First-principles data

rhombohedral Al4PtSi [R-3m], (10-10)-oriented surface, t_film = 7.3 Å; r2SCAN meta-GGA; density of states within about 0.2 eV of the Fermi level: 0.352 states/eV per atom
CdBa, film, in (110) orientation,, thickness t ≈ 9 Å; HSE06 hybrid DFT; density of states within about 0.2 eV of the Fermi level: 0.651 states/eV per atom
tetragonal FeLaSi3 [I4mm], (100)-oriented surface, t_film = 4.1 Å; DFT (PBEsol); density of states within about 0.2 eV of the Fermi level: 0.842 states/eV per atom; spin polarisation near the Fermi level: -28.71 %; largest spin moment on one atom: 1.760 μB
trigonal Al2ScSi2 [P-3m1], (0001)-oriented surface, t_film = 6.2 Å; HSE06 hybrid DFT; density of states within about 0.2 eV of the Fermi level: 0.433 states/eV per atom